formula & space group & system & functional & result \\
\hline
Ruddlesden-Popper Ba2SnO4 & I4/mmm & +3% uniaxial strain along [100] & PET-MAD-S 1.6 (machine-learned potential) & strain energy per atom 6.918 meV per atom; uniaxial stress (+ tensile, − compressive) 4.315 GPa \\
AlB₂N₃ & P4̄m2, #115 & (001) in-plane biaxial strain of +1.5%, no out-of-plane cell relaxation & r²SCAN & strain energy per atom 6.883 meV per atom; average in-plane stress (σxx + σyy)/2 (tensile > 0) 10.48 GPa \\
Hg2SeTe & R3m & +1.5% biaxial strain in the (11-20) plane & HSE06 & strain energy per atom 3.374 meV per atom; average in-plane stress (σxx + σyy)/2 (tensile > 0) 1.145 GPa \\
Pb₅Se₄Te & C2/m, #12 & +1.5% [001] uniaxial strain & SevenNet-0 (machine-learned potential) & strain energy per atom 0.648 meV per atom; uniaxial stress (+ tensile, − compressive) 0.443 GPa \\
VNbMoP₃ & R3, #146 & biaxially strained by -1.6% in the (0001) plane & SevenNet-0 (machine-learned potential) & strain energy per atom 4.409 meV per atom; average in-plane stress (σxx + σyy)/2 (tensile > 0) -3.071 GPa \\
Zn₂SiGeSe₆ & R3, #146 & -0.75% [0001] uniaxial strain & rVV10 & strain energy per atom 0.150 meV per atom; uniaxial stress (+ tensile, − compressive) -0.279 GPa \\
marcasite-type iron diselenide & Pnnm, #58 & biaxially strained by +3% in the (010) plane & r²SCAN & strain energy per atom 26.57 meV per atom; average in-plane stress (σxx + σyy)/2 (tensile > 0) 8.180 GPa \\
copper(I) tetracyanoborate & P4̄3m, #215 & -3% [001] uniaxial strain & MACE-MPA-0 (machine-learned potential) & strain energy per atom 0.333 meV per atom; uniaxial stress (+ tensile, − compressive) -0.222 GPa \\
SrAsH & P2₁/m, #11 & biaxially strained by +0.8% in the (010) plane & LAK & strain energy per atom 0.591 meV per atom; average in-plane stress (σxx + σyy)/2 (tensile > 0) 0.526 GPa \\
KIF₂ & P6₃/mmc, #194 & biaxially strained by -3% in the (101̄0) plane & r²SCAN & strain energy per atom 4.577 meV per atom; average in-plane stress (σxx + σyy)/2 (tensile > 0) -0.990 GPa \\
SnSi₆C & P4̄2m, #111 & biaxially strained by -1.2% in the (001) plane & MS2 & strain energy per atom 3.484 meV per atom; average in-plane stress (σxx + σyy)/2 (tensile > 0) -2.460 GPa \\
Ba₂Cu₃AgO₄ & C2/m, #12 & +1% [010] uniaxial strain & r2SCAN+rVV10 & strain energy per atom 0.433 meV per atom; uniaxial stress (+ tensile, − compressive) 0.833 GPa \\
boron nitride & F4̄3m, #216 & ε = +2.4% along [001], all other strain components zero & r²SCAN & strain energy per atom 8.183 meV per atom; uniaxial stress (+ tensile, − compressive) 19.16 GPa \\
t-zirconia & - & under +3% shear between [100] and [001] & r²SCAN & strain energy per atom 0.930 meV per atom; shear stress 0.870 GPa \\
CsSrH₂F & P4/mmm, #123 & biaxially strained by +2% in the (001) plane & r²SCAN & strain energy per atom 2.718 meV per atom; average in-plane stress (σxx + σyy)/2 (tensile > 0) 0.929 GPa \\
Cd4SSeTe2 & R3m & +0.5% biaxial strain in the (0001) plane & LDA & strain energy per atom 0.382 meV per atom; average in-plane stress (σxx + σyy)/2 (tensile > 0) 0.416 GPa \\
paratellurite (tellurium dioxide) & - & biaxially strained by -2% in the (110) plane & r²SCAN & strain energy per atom 4.993 meV per atom; average in-plane stress (σxx + σyy)/2 (tensile > 0) -2.875 GPa \\
InAlSb₂ & P3m1, #156 & (112̄0) in-plane biaxial strain of +4.5%, no out-of-plane cell relaxation & PET-MAD-S 1.6 (machine-learned potential) & strain energy per atom 41.42 meV per atom; average in-plane stress (σxx + σyy)/2 (tensile > 0) 4.212 GPa \\
Cu3PSe4 & P-43m & +1% biaxial strain in the (001) plane & HSE06 & strain energy per atom 0.930 meV per atom; average in-plane stress (σxx + σyy)/2 (tensile > 0) 0.705 GPa \\
RbK5P2 & P3m1 & +1.5% biaxial strain in the (0001) plane, other dimensions held & PBEsol & strain energy per atom 1.853 meV per atom; average in-plane stress (σxx + σyy)/2 (tensile > 0) 0.544 GPa \\
RuCoAl & Cmcm, #63 & (001) in-plane biaxial strain of +1.6%, no out-of-plane cell relaxation & PET-OMat-S (machine-learned potential) & strain energy per atom 8.792 meV per atom; average in-plane stress (σxx + σyy)/2 (tensile > 0) 6.577 GPa \\
Ag₄Cl₃Br & I4̄2m, #121 & ε = +1.5% along [001], all other strain components zero & PBEsol & strain energy per atom 0.732 meV per atom; uniaxial stress (+ tensile, − compressive) 0.592 GPa \\
K₂CaIBr₃ & Cm, #8 & ε = +3% along [010], all other strain components zero & MS0 & strain energy per atom 3.264 meV per atom; uniaxial stress (+ tensile, − compressive) 1.048 GPa \\
tantalum monoboride & Cmcm, #63 & biaxially strained by +0.8% in the (001) plane & MACE-MPA-0 (machine-learned potential) & strain energy per atom 2.933 meV per atom; average in-plane stress (σxx + σyy)/2 (tensile > 0) 5.092 GPa \\
GeBi₄Te₇ & P3̄m1, #164 & (0001) in-plane biaxial strain of -3%, no out-of-plane cell relaxation & GFN1-xTB (tight binding) & strain energy per atom 26.33 meV per atom; average in-plane stress (σxx + σyy)/2 (tensile > 0) -5.341 GPa \\
CuAu-type InGaP₂ & - & -1% [001] uniaxial strain & MACE-MPA-0 (machine-learned potential) & strain energy per atom 0.514 meV per atom; uniaxial stress (+ tensile, − compressive) -0.694 GPa \\
MgZnSe₂ & R3̄m, #166 & biaxially strained by -1.2% in the (101̄0) plane & SCAN+rVV10 & strain energy per atom 2.834 meV per atom; average in-plane stress (σxx + σyy)/2 (tensile > 0) -1.833 GPa \\
LiRhF₄ & Cmmm, #65 & +2.4% [010] uniaxial strain & LDA & strain energy per atom 1.354 meV per atom; uniaxial stress (+ tensile, − compressive) 1.651 GPa \\
BSiPN4 & R3 & +4.5% biaxial strain in the (10-10) plane, other dimensions held & r²SCAN & strain energy per atom 73.44 meV per atom; average in-plane stress (σxx + σyy)/2 (tensile > 0) 20.41 GPa \\
ZnN₆ & P2₁/c, #14 & +1.5% [010] uniaxial strain & r2SCAN+D3(BJ)-ATM & strain energy per atom 0.183 meV per atom; uniaxial stress (+ tensile, − compressive) 0.235 GPa \\
MgRh2NiC & P4/mmm & -1.6% biaxial strain in the (110) plane & MACE-MPA-0 (machine-learned potential) & strain energy per atom 5.525 meV per atom; average in-plane stress (σxx + σyy)/2 (tensile > 0) -4.479 GPa \\
LiSrCuF₆ & P312, #149 & ε = +2.25% along [11̄00], all other strain components zero & SevenNet-0 (machine-learned potential) & strain energy per atom 1.479 meV per atom; uniaxial stress (+ tensile, − compressive) 1.477 GPa \\